LDA run on BaMnGa2Ge (P4/mmm, tetragonal), biaxially strained by +2.4% in the (100) plane finished: density of states within about 0.2 eV of the Fermi level = 0.465 states/eV per atom